First-principles data

When Cu2InGaTe2Se2 in P1 is calculated with r2SCAN+D4, the theoretical bandgap energy is 0.49 eV.
We ran LDA on L12 Rh$_{3}$Ta and found that its wavenumber of the lowest-lying optical phonon at the Brillouin zone centre (negative if imaginary) is 133.0 1/cm.
When GaInO$_{3}$ in Cmc2$_{1}$, #36 (+1.5% uniaxial deformation along [100]) is calculated with HSE06+D3(BJ), the theoretical bandgap energy is 3.29 eV. In experiments on unstrained GaInO3 (β-Ga2O3 type, C2/m), the band gap is 3.3 eV (approximate).
We ran r²SCAN on Cu2HgZrSe2Te2 in Fmm2 and found that its wavenumber of the lowest-lying optical phonon at the Brillouin zone centre (negative if imaginary) is 25.19 1/cm.
When CuNiZrSi$_{2}$ in I$\bar{4}$m2, #119 is calculated with r²SCAN (remark: without LO-TO splitting), the maximum zone-center phonon frequency (no LO-TO splitting) is 507 1/cm.
When AuPd$_{2}$W$_{3}$Hf$_{6}$ in Cmmm, #65 is calculated with SOGGA, the V/N is 17.8 Å³/atom.
We ran PBEsol on AlBiO$_{3}$ in R$\bar{3}$c, #167 and found that its V/N is 10.7 Å³/atom.
We ran HSE06 on MoN$_{2}$ in P$\bar{6}$m2, #187 ((0001) plane strained biaxially by +0.75%) and found that its theoretical bandgap energy is 1.31 eV.
When Sc4C2SbAs in P-6m2 is calculated with r²SCAN, the lattice constant a is 3.419 Å, the c-axis length is 13.58 Å, the ρ$_{calc}$ is 4.836 g cm⁻³ and the mean distance to the closest neighbouring atom is 2.467 Å.
We ran r²SCAN on ordered YSc$_{0.5}$In$_{0.5}$N$_{2}$ in Cmmm, #65 (under 7.5 GPa pressure) and found that its V/N is 12.9 Å³/atom.
We ran PBEsol on ordered CdS$_{0.8}$Se$_{0.2}$ in Cm, #8 (+3% uniaxial deformation along [010]) (remark: without LO-TO splitting) and found that its maximum zone-center phonon frequency (no LO-TO splitting) is 289 1/cm.
When ordered AlP$_{0.5}$Sb$_{0.5}$ in P3m1, #156 (+1.5% uniaxial deformation along [11$\bar{2}$0]) is calculated with WC, the theoretical E$_{g}$^dir is 0.199 eV.
We ran r²SCAN on In$_{2}$Cu in P4/nmm, #129 and found that its ΔE$_{f}$ is 0.05 eV atom⁻¹.
We ran PET-OMAD-S (machine-learned potential) on PbGe$_{8}$Si$_{3}$ in P3m1, #156 (under 1 GPa pressure) and found that its V/N is 22.9 Å³/atom.
When AlNiRh$_{2}$ in P4/mmm, #123 is calculated with PBEsol, the C$_{13}$ is 212.4 GPa, the C$_{33}$ is 266.2 GPa, the C$_{44}$ is 161.8 GPa, the VRH Poisson's ratio is 0.330, the polycrystalline longitudinal sound velocity is 6.039 km/s and the speed of sound (shear waves, polycrystal) is 3.043 km/s.
We ran r²SCAN on NaLuPoTe in R3m (1 + 1 superlattice) and found that its orientationally averaged effective hole mass (harmonic average) is 0.282 mₑ and its highest zone-center phonon frequency of the computed cell is 153.9 1/cm.
We ran PBEsol on WRuCoPt in Pmmm and found that its ΔE$_{f}$ is -0.13 eV atom⁻¹.
We ran r²SCAN on IrRh$_{2}$Mg$_{3}$ in Cmmm, #65 and found that its density of states within about 0.2 eV of the Fermi energy is 0.626 states/eV per atom, its direction-averaged ω$_{p}$ is 7.175 eV and its direction-averaged ρλ is 7.879 10⁻¹⁶ Ω m².
When InAlTe2 in Cm is calculated with HSE06, the lattice constant a is 6.901 Å, the lattice parameter b is 12.70 Å, the c-axis length is 6.869 Å, the ρ$_{calc}$ is 5.051 g cm⁻³, the mean distance to the closest neighbouring atom is 2.767 Å and the conventional-cell β is 119.9 deg.
We ran optB88-vdW on Ca$_{2}$P in I4$_{1}$/amd, #141 (remark: doubtful: it includes the strain energy of another functional's geometry) and found that its ΔE$_{f}$ is -0.94 eV atom⁻¹.
We ran PBEsol on ordered CuIn$_{0.5}$Al$_{0.5}$Se$_{1.5}$S$_{0.5}$ in P1, #1 and found that its CBM effective mass is 0.07 mₑ.
When Ni$_{5}$CoPtMn in P4/mmm, #123 is calculated with HSE06, the net spin moment is 1.33 Bohr magnetons per atom.
When CuAu$_{2}$ in I4/mmm, #139 is calculated with r²SCAN, the speed of sound (shear waves, polycrystal) is 1.254 km/s and the Θ$_{D}$ (elastic) is 169.8 K.
We ran LDA on YAgZnAl2 in I4mm and found that its V/N is 18.2 Å³/atom.